Simulation summary

1. cubic Laves phase EuPt<sub>2</sub>, iron dopant on a platinum site, on 1 of 16 sublattice sites: r2SCAN spin polarization near the Fermi level 76.55 %, M<sub>tot</sub> per cell 59.02 μB, maximum spin magnetic moment on a single atom 6.888 μB
2. cobalt iron silicide Co<sub>2</sub>FeSi (Fm-3m), tungsten dopant on an iron site, on 1 of 8 sublattice sites: MVS (remark: doubtful) spin polarization near the Fermi level -6.79 %
3. Nb-Mo-Al compound Nb<sub>2</sub>MoAl<sub>9</sub> (C2/m): r2SCAN spin polarization near the Fermi level 17.84 %
4. Sc-Co compound ScCo<sub>2</sub> (P6<sub>3</sub>/mmc), (10-10)-oriented surface, 4.1 Å thick film: HSE06 spin polarization near the Fermi level 40.93 %, maximum spin magnetic moment on a single atom 1.983 μB